the gas-phase dissociation La(NH2)(NEtMe)2 → La(NEtMe)2 + NH2 / PBE0-D3(BJ)//ωB97X-D3(BJ) (remark: not checked against measurements) / dissociation energy at 0 K 3.89 eV